First-principles data

According to PBEsol on HSE06 geometries, the complex formed by carbon substituting for oxygen and boron substituting for silicon in alpha-quartz SiO2 in P3_221 (charge 0, spin 1/2, about C1 symmetry, nucleus: O with 1 C at 1.38 Å and 1 Si at 1.63 Å, 1.38 Å from the atom with the most spin) has a ¹⁷O isotropic hyperfine coupling constant of -7.58 MHz, an anisotropic ¹⁷O hyperfine coupling constant b (A∥ = a + 2b) of -22.7 MHz, a ¹⁷O nuclear quadrupole coupling e²Qq/h of -9.09 MHz and a site spin magnetisation (Voronoi-cell integration) of 0.131 electrons.